Ir2CoZn [#119], (100)-oriented surface, d_slab = 9.2 Å by r²SCAN (remark: doubtful) => density of states within about 0.2 eV of the Fermi level 0.770 states/eV per atom, spin polarisation near the Fermi level -16.28 %
CuRhF6 [#148], neutral hydrogen interstitial, supercell of 32 atoms by PBEsol => net spin moment of the cell 7 μB, largest spin moment on one atom 0.767 μB
Zr3Fe2Au, (101) thin film, thickness: approx. 9 Å, indexing: ordered cell, substitution: Mn for outermost Fe by PBEsol => mean distance to the nearest neighbour 2.699 Å, height between the outermost atoms 8.128 Å, distance from a replaced site to the nearest atom of the rest of the film 2.700 Å
2H-CuAlO2 [P63/mmc], (10-10) surface, 4.9 Å film by PBEsol+U => calculated band gap 1.75 eV